Computed values

crystal & symmetry & system & method & remark & result \\
\hline
silicon dioxide & C2/c, #15 & -2.25% strain along the [100] axis, no transverse cell relaxation & PET-OMAD-S+D3(BJ) (machine-learned potential) & - & strain energy per atom 1.839 meV per atom; uniaxial tensile stress (negative in compression) -1.869 GPa \\
Na4AgCl5 (sodium silver chloride) & Immm, #71 & -0.5% uniaxial strain parallel to [010] & PET-OMat-S (machine-learned potential) & - & strain energy per atom 0.069 meV per atom; uniaxial tensile stress (negative in compression) -0.199 GPa \\
Ge3Si2Sn5 & Cm, #8 & (001) biaxial strain, ε∥ = +1%, ε⊥ = 0 & PBE & - & strain energy per atom 1.846 meV per atom; half-trace of the in-plane stress tensor (compression negative) 1.116 GPa \\
ZrTiO4 & Pmn21 & -0.5% biaxial strain in the (001) plane & rigid-ion Morse (force field) & - & strain energy per atom 0.633 meV per atom; half-trace of the in-plane stress tensor (compression negative) -1.747 GPa \\
Br2ClTl3 & P-6m2, #187 & strained +1.12% in shear between [0001] and [1-100] & PBEsol & - & strain energy per atom 0.171 meV per atom; shearing stress 0.146 GPa \\
K2As2SnS6 & P-3 & +1.5% uniaxial strain along [11-20], other dimensions held & PET-OMat-S (machine-learned potential) & - & strain energy per atom 1.235 meV per atom; uniaxial tensile stress (negative in compression) 0.973 GPa \\
eta-AuSn4 & Ccce & -1.5% biaxial strain in the (001) plane & PBE & doubtful & strain energy per atom 2.533 meV per atom \\
rock-salt NaBr & Fm-3m & -1.5% biaxial strain in the (111) plane & r²SCAN+D3(BJ) & - & strain energy per atom 1.528 meV per atom; half-trace of the in-plane stress tensor (compression negative) -0.656 GPa \\
GeO8Ti3 & P312, #149 & -4.5% uniaxial strain parallel to [0001] & PBEsol & - & strain energy per atom 10.27 meV per atom; uniaxial tensile stress (negative in compression) -3.063 GPa \\
Si3Ge2Sn & P3m1 & +1.5% uniaxial strain along [1-100] & LDA & - & strain energy per atom 1.541 meV per atom; uniaxial tensile stress (negative in compression) 1.732 GPa \\
LuTa3O9 (lutetium tantalum oxide) & P21/m, #11 & (100)-plane biaxial strain: -0.75% & r2SCAN & - & strain energy per atom 1.622 meV per atom; half-trace of the in-plane stress tensor (compression negative) -2.438 GPa \\
GeSi7 & Amm2, #38 & (100)-plane biaxial strain: -0.5% & GFN1-xTB (tight binding) & - & strain energy per atom 0.586 meV per atom; half-trace of the in-plane stress tensor (compression negative) -0.845 GPa \\
Ba2LaNbO6 (barium lanthanum niobium oxide) & C2/m, #12 & (100)-plane biaxial strain: -2% & PET-OMAD-S+D3(BJ) (machine-learned potential) & - & strain energy per atom 9.559 meV per atom; half-trace of the in-plane stress tensor (compression negative) -4.947 GPa \\
KLaSn2O6 (potassium lanthanum tin oxide) & P4/mmm, #123 & (100)-plane biaxial strain: -1.6% & MACE-MPA-0 (machine-learned potential) & - & strain energy per atom 7.420 meV per atom; half-trace of the in-plane stress tensor (compression negative) -5.592 GPa \\
intermetallic La2Co3 & Cmce, #64 & (001)-plane biaxial strain: +2% & PET-OMat-S (machine-learned potential) & - & strain energy per atom 1.809 meV per atom; half-trace of the in-plane stress tensor (compression negative) 0.673 GPa \\
gallium(III) nitride & - & (0001)-plane biaxial strain: +0.5% & PET-MAD-S 1.6+D3(BJ) (machine-learned potential) & - & strain energy per atom 0.748 meV per atom; half-trace of the in-plane stress tensor (compression negative) 2.131 GPa \\